single oxygen vacancy near the interface between (100)-oriented orthorhombic Hf₀.₅Zr₀.₅O₂ and the amorphous Al₂O₃ beneath it, site 5.8 Å inside orthorhombic Hf₀.₅Zr₀.₅O₂, counted from interface 2, coordinated to 2 Hf and 1 Zr by HSE06 (remark: one site in one model; this method missed its lab check) => Fermi energy, from the orthorhombic Hf₀.₅Zr₀.₅O₂ VBM, at which charge states +2 and +1 are equally stable 3.73 eV, EC − ε(+2/+1) for orthorhombic Hf₀.₅Zr₀.₅O₂ 1.84 eV, thermodynamic charge-state transition energy (+2/+1) measured from the valence band top of amorphous Al₂O₃ 3.14 eV, conduction band minimum of amorphous Al₂O₃ minus the (+2/+1) charge transition level 2.30 eV, Fermi energy, from the orthorhombic Hf₀.₅Zr₀.₅O₂ VBM, at which charge states +1 and 0 are equally stable 4.12 eV, EC − ε(+1/0) for orthorhombic Hf₀.₅Zr₀.₅O₂ 1.44 eV